Simulation summary

Ca$_2$Sc$_2$CAs$_2$ (space group P$\bar{6}$m2) (using the Sr$_2$Sc$_2$CAs$_2$ cell parameters) was studied in DFT-r2SCAN (remark: doubtful), where its mean density of states in a window of roughly ±0.2 eV centred on E$_F$ equals 0.107 states/eV per atom.
Within DFT-PBEsol, gray antimony (Sb) ((0001) biaxial strain, ε = +1%) (remark: doubtful) is found to have a mean density of states in a window of roughly ±0.2 eV centred on E$_F$ of 0.081 states/eV per atom.